First-principles data

Within LAK on r²SCAN geometries, β-Ga2O3:Pb (C2/m, [Pb] = 6.3×10²⁰ cm⁻³, on 1.67% of Ga sites) (neutral impurity under periodic boundary conditions, site surrounded by 6 O, site-symmetry group m (Cs), cell held at the undoped r2SCAN lattice, without spin-orbit coupling) (remark: not checked against measurements; another form is close in energy, and other methods may prefer it) is found to have a calculated mean position of the majority-spin Pb s level in the band gap with respect to the valence band top of 2.16 eV, a calculated lower band edge of the majority-spin Pb s defect band within the gap, above EV of 2.06 eV, a calculated upper band edge of the in-gap Pb s level (majority spin) above the VB edge of 2.18 eV, an electron filling of the spin-majority Pb s-derived gap level of 100 % and a Pb site projection of the spin-majority Pb s-derived gap state of 38 %.